First-principles data

WSTe, neutral Te vacancy (V(Te)) in a sheet, supercell of 48 atoms | HISS (remark: doubtful) | ionization potential: 6.31 eV
Zr5Pb3Te (P63/mcm), Ta substituting for Zr (8-fold site), 1 in 20 | r2SCAN+SOC (remark: doubtful: it includes the strain energy of another functional's geometry) | substitution energy: 1.64 eV